First-principles data

Compound & Space group & Case & Theory & Remark & Result \\
\hline
Ba3Ga4Si2(110) & C2/m & d_slab = 8.1 Å & r2SCAN & doubtful: the average over energy may be far from the value at the Fermi level itself, and can even change the other way & near-Fermi-level density of states (DOS, window half-width ≈ 0.2 eV) 0.575 states/eV per atom \\
HfZrMo & - & slab model of the (100) surface, ≈8 Å thick, Zr → Ti substitution at the outermost Zr sites & vdW-DF3-opt2 & - & near-Fermi-level density of states (DOS, window half-width ≈ 0.2 eV) 1.419 states/eV per atom \\
CaTl3(111) & Pm-3m & d_slab = 16.5 Å & r2SCAN+SOC & doubtful & near-Fermi-level density of states (DOS, window half-width ≈ 0.2 eV) 0.500 states/eV per atom \\
W4AlSe8(001) & F-43m & d_slab = 5.1 Å & r2SCAN & - & near-Fermi-level density of states (DOS, window half-width ≈ 0.2 eV) 0.394 states/eV per atom \\
Mg3YCu3(0001) & P6_3/m & d_slab = 10.9 Å & HSE06 & - & near-Fermi-level density of states (DOS, window half-width ≈ 0.2 eV) 0.428 states/eV per atom \\
MgPtIn(100) & I4mm & d_slab = 8.7 Å & PBEsol & - & near-Fermi-level density of states (DOS, window half-width ≈ 0.2 eV) 0.352 states/eV per atom \\
Al2PAs(11-20) & R-3m & d_slab = 7.2 Å & LDA & - & near-Fermi-level density of states (DOS, window half-width ≈ 0.2 eV) 0.092 states/eV per atom \\
Ti2Rh(110) & I4/mmm & d_slab = 6.4 Å & PBEsol & - & near-Fermi-level density of states (DOS, window half-width ≈ 0.2 eV) 1.512 states/eV per atom \\
MgRh2Al & P4/mmm & - & WC & - & near-Fermi-level density of states (DOS, window half-width ≈ 0.2 eV) 0.288 states/eV per atom; average v_F 7.266 10⁵ m/s \\
AuHf(001) & P4/nmm & d_slab = 12.5 Å & LDA & - & near-Fermi-level density of states (DOS, window half-width ≈ 0.2 eV) 0.721 states/eV per atom \\
HfPtPd2 & - & (100) film, about 10 Å thick ({110} on the underlying tetragonal axes) & PBEsol & - & near-Fermi-level density of states (DOS, window half-width ≈ 0.2 eV) 0.388 states/eV per atom \\
Nb4B2SnAs & P-6m2 & - & PBEsol & - & near-Fermi-level density of states (DOS, window half-width ≈ 0.2 eV) 0.395 states/eV per atom; G_Hill 106.3 GPa; E_VRH 267.0 GPa; elastic modulus C11 285.3 GPa; elastic modulus C12 110.0 GPa; elastic modulus C13 137.4 GPa \\
Fe5Ge(11-20) & P-3m1 & d_slab = 6.0 Å & r2SCAN & - & near-Fermi-level density of states (DOS, window half-width ≈ 0.2 eV) 0.618 states/eV per atom; spin polarization near E_F -35.48 %; maximum spin magnetic moment on a single atom 2.958 μ_B \\
PdAgF4 & - & slab model of the (100) surface, thickness ≈ 11 Å, indexed as {110} in the underlying tetragonal cell & HSE03 & - & near-Fermi-level density of states (DOS, window half-width ≈ 0.2 eV) 0.139 states/eV per atom \\
AgCu2GaS4 & Pmn21 & (110) surface, 9.7 Å film & HSE06 & - & near-Fermi-level density of states (DOS, window half-width ≈ 0.2 eV) 0.426 states/eV per atom \\
HoTlS2 & R-3m & - & WC & not the ground state & near-Fermi-level density of states (DOS, window half-width ≈ 0.2 eV) 4.014 states/eV per atom; average v_F 0.281 10⁵ m/s; spin polarization near E_F -98.64 %; maximum spin magnetic moment on a single atom 3.741 μ_B \\
Pd6Sb2P(10-10) & P-62m & d_slab = 18.0 Å & HSEsol & - & near-Fermi-level density of states (DOS, window half-width ≈ 0.2 eV) 0.343 states/eV per atom \\
YbPd2Si & - & slab model of the (010) surface, ≈10 Å thick, Pd → Au substitution at the outermost Pd sites & GAM & - & near-Fermi-level density of states (DOS, window half-width ≈ 0.2 eV) 0.404 states/eV per atom \\
Ta4FePt & P4/mcc & (101) surface, 5.9 Å film & r2SCAN & - & near-Fermi-level density of states (DOS, window half-width ≈ 0.2 eV) 1.024 states/eV per atom \\
RuCuZn2(110) & Fm-3m & d_slab = 6.2 Å & r2SCAN & doubtful: the average over energy may be far from the value at the Fermi level itself, and can even change the other way & near-Fermi-level density of states (DOS, window half-width ≈ 0.2 eV) 0.682 states/eV per atom \\
MgYAl4 & Immm & (100) surface, 8.9 Å film & LDA & - & near-Fermi-level density of states (DOS, window half-width ≈ 0.2 eV) 0.524 states/eV per atom \\
UCuGa(10-10) & P6_3/mmc & d_slab = 11.9 Å & LDA & - & near-Fermi-level density of states (DOS, window half-width ≈ 0.2 eV) 1.610 states/eV per atom; spin polarization near E_F 28.76 %; maximum spin magnetic moment on a single atom 1.716 μ_B \\
Pd2Au4In3 & - & slab model of the (001) surface, approximately 8 Å thick, indexed in the unit cell of the ordered structure & r2SCAN & - & near-Fermi-level density of states (DOS, window half-width ≈ 0.2 eV) 0.342 states/eV per atom \\
ScMnRh2(110) & Fm-3m & d_slab = 8.7 Å & PBEsol & - & near-Fermi-level density of states (DOS, window half-width ≈ 0.2 eV) 0.728 states/eV per atom; spin polarization near E_F 9.91 %; maximum spin magnetic moment on a single atom 3.869 μ_B \\